Y₂GaTe (No. 15), Si substitutional on Ga (Si_Ga), 1 out of 10; r2SCAN+SOC (remark: doubtful: it includes the strain energy of another functional's geometry); substitution energy: -0.29 eV
Co₂Al₅ (No. 194), Mo substitutional on Al (Mo_Al) (next to 6 Al and 6 Co), 1 out of 20; DFT (LDA) (remark: doubtful: it includes the strain energy of another functional's geometry); substitution energy: 1.60 eV
YHfIr2 (P4/mmm), Na substituting for Hf, 1 in 8; DFT-PBEsol; substitution energy: 2.57 eV
La₃Pd₂CuAl₃ (No. 157), Zr substitutional on La (Zr_La), 1 out of 9; DFT-HSE06 (remark: doubtful: it includes the strain energy of another functional's geometry); substitution energy: 0.67 eV
BaCoSO (P21/m), Sr substituting for Ba, 1 in 8; DFT-r2SCAN; substitution energy: 0.15 eV
ScInGaN₃ (No. 9), Cd substitutional on Sc (Cd_Sc), 1 out of 6; DFT-r2SCAN; substitution energy: 6.07 eV
Ca₅Al₄ (No. 12), Si substitutional on Al (Si_Al) (next to 1 Al), 1 out of 16; PET-MAD-S 1.6 (machine-learned potential); substitution energy: -0.89 eV
GdTaO4 (P2/c), Ru substituting for Ta, 1 in 4; DFT-HSE06 (remark: doubtful: it includes the strain energy of another functional's geometry); substitution energy: 7.92 eV
ZrNi₂Al₅ (No. 139), W substitutional on Zr (W_Zr), 1 out of 5; optB86b-vdW (remark: doubtful: it includes the strain energy of another functional's geometry); substitution energy: 2.13 eV
Sc₃ZrSn₂ (No. 115), Nb substitutional on Zr (Nb_Zr), 1 out of 4; PET-OMat-S (machine-learned potential); substitution energy: 0.41 eV
As₄S₃Te₃, Se substitutional on Te (Se_Te) (6-fold site) in a sheet, 1 out of 6; PBEsol+D3(BJ) (remark: doubtful: it includes the strain energy of another functional's geometry); substitution energy: -0.51 eV
RuAl₂ (No. 139), Ti substitutional on Al (Ti_Al), 1 out of 18; PET-OMat-S (machine-learned potential); substitution energy: 0.59 eV
Cd₃Hg₄Te₇ (No. 8), Ag substitutional on Hg (Ag_Hg) (site 2 of 4), 1 out of 8; DFT-PBEsol; substitution energy: 0.54 eV
TaWV₂C₄ (No. 10), Mo substitutional on W (Mo_W), 1 out of 4; PET-OMat-S (machine-learned potential); substitution energy: -0.21 eV
HfTiNi2Cu2In2 (P-4m2), Sn substituting for In (site 1 of 2), 1 in 8; optPBE-vdW (remark: doubtful: it includes the strain energy of another functional's geometry); substitution energy: -0.26 eV
MgIn2O4 (Imma), Ge substituting for In (6-fold site), 1 in 8; DFT-PBEsol; substitution energy: 0.16 eV
TiNbAl₂ (No. 119), Sn substitutional on Al (Sn_Al) (site 1 of 2), 1 out of 18; PET-OMat-S (machine-learned potential); substitution energy: 0.28 eV
B1 PbS, I substitutional on S (I_S), 1 out of 16; PET-MAD-S 1.6 (machine-learned potential); substitution energy: 0.89 eV
BaIrGe (P4/nmm), Si substituting for Ge, 1 in 16; PET-MAD-S 1.6 (machine-learned potential); substitution energy: -0.50 eV
Sc₃Zn₉Al₂ (No. 12), Lu substitutional on Sc (Lu_Sc) (12-fold site), 1 out of 6; DFT-r2SCAN; substitution energy: -0.12 eV
Sn5BiSe6 (C2/m), In substituting for Sn (site 3 of 3), 1 in 20; DFT-HSE06 (remark: doubtful: it includes the strain energy of another functional's geometry); substitution energy: -0.73 eV
FePt₃ (No. 123), vanadium substitutional on Fe, 1 out of 8; DFT-PBEsol; substitution energy: -1.32 eV
MoIr3 (P63/mmc), Cr substituting for Ir, 1 in 18; DFT-HSE06; substitution energy: 0.96 eV
TaIrSi (No. 216), Ru substitutional on Ir (Ru_Ir), 1 out of 16; DFT-r2SCAN; substitution energy: 1.62 eV
Ta₄NbC₄ (No. 87), B substitutional on C (B_C), 1 out of 16; DFT-PBEsol; substitution energy: 0.31 eV
In₂Ga₂As₃Sb (No. 25), Zn substitutional on Ga (Zn_Ga) (next to 4 As), 1 out of 8; PET-MAD-S 1.6 (machine-learned potential); substitution energy: 0.29 eV
tetragonal BaMoO₄, Ge substitutional on O (Ge_O), 1 out of 16; DFT-PBEsol; substitution energy: 6.72 eV
Cr₂TiW₂N₅ (No. 156), C substitutional on N (C_N) (site 1 of 5), 1 out of 20; SevenNet-l3i5 (machine-learned potential); substitution energy: 0.60 eV
ZnMoO4 (P2/c), Mg substituting for Zn, 1 in 8; DFT-PBEsol; substitution energy: -2.98 eV
Ba2Cu4AsSb3 (C222), P substituting for Sb (4-fold site), 1 in 9; DFT-r2SCAN; substitution energy: -0.12 eV
Hf₄CoBi₂ (No. 15), Ir substitutional on Co (Ir_Co), 1 out of 4; PET-OMat-S (machine-learned potential); substitution energy: -1.25 eV
stannite Cu₂HgSnSe₄, Rh substitutional on Cu (Rh_Cu), 1 out of 8; TM (remark: doubtful: it includes the strain energy of another functional's geometry); substitution energy: 1.35 eV